Calculated properties

DFT-PBEsol gives HfSn2S2Te3Se (No. 1) a DOS near EF (about ±0.4 eV) of 0.388 states/eV per atom.
DFT-HSE06 predicts that the (110) HfZr5Ru4 surface (No. 123) (film thickness 9.1 Å) (remark: doubtful: it includes the strain energy of another functional's geometry) has an E_surf of 2.12 J m-2.
PET-MAD-S 1.6+D3(BJ) (machine-learned potential) predicts that AgCd2AlTe4 (I-42m) has an E_f of -0.48 eV per atom.
DFT-PBEsol gives Cs2Tl3I4Br (C2/m) an E_f of -1.14 eV per atom.
r2SCAN+D3(BJ)-ATM predicts that the (010) surface of K2HOBr (P21/m) (4.2 Å film) has an electron affinity (EA) of 1.19 eV.
DFT-HSE06 predicts that neutral V_Mg (site 3 of 5) in Mg14AgIn (No. 123) (supercell size: 32 atoms, reference: pure elements) (remark: doubtful: it includes the strain energy of another functional's geometry) has an energy of formation of 0.67 eV.
DFT-r2SCAN predicts that neutral Cu_Ga (site 3 of 3) in Ca2Ni3CuGa4 (No. 115) (supercell size: 30 atoms, reference: pure elements) has an energy of formation of 1.14 eV.
DFT (LDA) predicts that the (100) SrTcO3 surface (No. 12) (film thickness 12.2 Å) has an electron affinity (EA) of 3.10 eV.
r2SCAN+SOC gives Ba2MgAu (R3m) (remark: doubtful: it includes the strain energy of another functional's geometry) an E_f of -0.42 eV per atom.
DFT-HSE06 predicts that the (110) In2V2O7 surface (No. 12) (film thickness 10.3 Å) has a magnetization M of 0.00 μB per atom.
r2SCAN+SOC predicts that neutral V_Pd in Y2Pd2Al (No. 127) (supercell size: 30 atoms, reference: pure elements) (remark: doubtful: it includes the strain energy of another functional's geometry) has an energy of formation of 1.60 eV.
HSE06+D3(BJ) gives a nanosheet of Nb3VTe8 (No. 166) (1-layer slab) (remark: not the ground state; doubtful) a vacuum work function of 4.87 eV.